DFT results

crystal; space group; theory; remark; result
Cd3Hg3S2Te4; P3m1, #156; DFT (r2SCAN); without LO-TO splitting; highest phonon wavenumber at q = 0 (without LO–TO splitting) 272 1/cm
VNiGe; P-6m2; PET-OMAD-S (machine-learned potential); -; atomic volume 12.5 A^3/atom
LuZrFeGe2; C2/m; DFT (r2SCAN); -; "mass per unit volume 8.855 g/cm³; average distance from each atom to its closest neighbor 2.521 angstrom; lattice parameter a 10.13 angstrom; lattice parameter b 4.040 angstrom; cell parameter along the c axis 9.820 angstrom; lattice parameter β (conventional cell) 119.3 °"
Mg2Fe3Al; R-3m, #166; DFT (r2SCAN); -; total magnetic moment per atom 1.20 μB/atom